Calculated properties

Crystal	Case	Method	Remark	⁶⁷Zn NQCC (C_Q) [MHz]	Asymmetry parameter of the nuclear quadrupole interaction
amorphous Ga-Zn oxide (Ga:Zn = 1:5)	Zn atom (neighbours O at 1.96, 1.97 and 2.15 Å; H at 1.65 Å; nearest metal Zn at 2.80 Å; 1.65 Å from the defect) at an O vacancy holding one H (charge -1; as H on metal; the missing O was bonded to 4 Zn; nearest metals Zn at 1.6 Å, Zn at 1.8 Å, Zn at 2.1 Å, Zn at 2.3 Å and Zn at 3.1 Å)	HSE06 on r²SCAN geometries	such values missed their lab check; a learned potential made the glass; it may ionize in a larger cell; metals trap two of the electrons, and in HSE06 such forms are almost never as stable as charge +1	25.5	0.74
amorphous gallium-zinc oxide (1:1 Ga:Zn)	Zn atom (bonded to 3 O; to 4 O without the defect; 3.03 Å from the defect) at an O vacancy holding one H (charge -1; as H on metal; the missing O was bonded to 2 Ga and 1 Zn; nearest metals Zn at 1.7 Å, Ga at 1.9 Å, Zn at 2.5 Å, Zn at 3.0 Å and Ga at 3.1 Å)	DFT-r2SCAN	such values missed their lab check; a learned potential made the glass; metals trap two of the electrons; includes a lasting rearrangement of the glass	47.4	0.63